Calculated properties

- Co2Pt2Ni5 (space group C2/m): PBEsol+DMFT largest lasting magnetic moment of any d shell in the paramagnetic regime 1.420 μB, largest instantaneous d-shell magnetic moment 1.822 μB, quasi-particle mass in units of the bare band mass 2.862
- Ni2ZrGe3 (space group I4/mmm), As-for-Ge substitution (5-fold site), 1/12 substitution: r²SCAN+SOC substitution energy -0.4 eV